crystal; space group; case; method; remark; result
Sn2VS4Te2; Cm; -; r²SCAN+D3(BJ); -; average volume per atom 24.7 Å³ per atom
rhombohedral InBiAs2; R3m; -; rev-vdW-DF2; -; calculated electronic band gap 0.00 eV
cubic Ir7Ru; Fm-3m; -; PET-OMat-S (machine-learned potential); -; formation enthalpy -0.02 eV atom⁻¹
B2 yttrium antimonide; -; -; LDA; -; density of electronic states g(E) within roughly 0.2 eV on either side of the Fermi level 0.881 states/eV per atom
orthorhombic PuNa3O4; Fmmm; +3.6% (001) biaxial strain; AM05+U; -; magnetic moment 0.38 μB/atom
hexagonal WSe2 (tungsten diselenide); P-6m2; 4 GPa; r2SCAN; -; electron effective mass m* 0.48 m_0
CuZrP2; P4/nmm; -; HSE06; -; average volume per atom 15.0 Å³ per atom
orthorhombic Ru6Ti5; Immm; +2% (100) biaxial strain; r2SCAN; -; "lattice parameter a 4.201 angstrom; unit-cell edge length b 6.195 angstrom; lattice parameter c 13.01 angstrom; crystallographic density D_x 8.296 g/cc; avg. NN distance r_NN 2.602 angstrom; minimum first-shell distance around Ru 2.590 angstrom"
tetragonal ZnPt2Sc; P4/mmm; -; PBEsol; -; K_0 172 GPa
CoNiFe6; Cmmm; +4.5% shear strain between [010] and [100]; r2SCAN; -; "density of electronic states g(E) within roughly 0.2 eV on either side of the Fermi level 0.585 states/eV per atom; electron spin polarization in an energy window around E_F -55.87 %; maximum spin magnetic moment on a single atom 2.858 μ_B; strain energy per atom 8.921 meV atom⁻¹; shear stress component 5.579 GPa"
In2Au4SbP; I4/mmm; -; PET-OMat-S (machine-learned potential); -; frequency of the lowest Γ-point optical mode (negative values denote imaginary frequencies) -41.93 cm-1
orthorhombic Zn3Co2Mn; Cmmm; -; MS0; -; magnetic moment 1.10 μB/atom
tetragonal MgLi3; I4/mmm; -; r2SCAN; -; formation enthalpy -0.03 eV atom⁻¹
triclinic C7H5Br2NO2; P-1; ε_[010] = +1%, uniaxial; M05-2X; -; calculated electronic band gap 6.41 eV
orthorhombic IrTi2WO8; Cmm2; uniaxial [001] strain of +1.5%, laterally clamped; LDA; -; density of electronic states g(E) within roughly 0.4 eV on either side of the Fermi level 0.265 states/eV per atom
monoclinic AlYCl6; C2; -; PET-OMat-S+D3(BJ) (machine-learned potential); without LO-TO splitting; highest optical phonon frequency at Γ 361 cm-1